Calculated properties

CuS2(100) on BiSe2(100) / r2SCAN+rVV10 (remark: this method failed a lab check: work of separation) / W_sep 0.45 J m⁻²
Ba2ZnO3(001) on tetragonal PbTiO3(100) / r2SCAN+rVV10 / W_sep 2.32 J m⁻² / minimum distance across the interface d_min 1.84 Å / interface dipole (ID) -1.83 eV
AlInP2(100) [zincblende (110)] on Li3N(10-10) / r2SCAN+rVV10 / W_sep 1.46 J m⁻² / minimum distance across the interface d_min 1.83 Å / interface dipole (ID) 1.72 eV
Fm-3m TiC(100) on P4/nmm PrOBr(001) / r2SCAN+rVV10 (remark: this method failed a lab check: work of separation) / W_sep 0.30 J m⁻²
Fm-3m TaN(100) on I222 Ag2BaSnS4(001) / r2SCAN+rVV10 (remark: this method failed a lab check: work of separation) / W_sep 1.18 J m⁻²
Pa-3 PdSb2(100) on I41/amd Zr9S2(001) / r2SCAN+rVV10 / W_sep 3.50 J m⁻² / minimum distance across the interface d_min 2.73 Å / interfacial contact potential 1.24 eV
Cr2AlC(0001) on Ti5Si3(0001) / r2SCAN+rVV10 / W_sep 5.08 J m⁻² / minimum distance across the interface d_min 2.41 Å / interfacial contact potential 0.32 eV
Zr(0001) on V2MoO8(010) / r2SCAN+rVV10 (remark: this method failed a lab check: work of separation) / W_sep 4.84 J m⁻²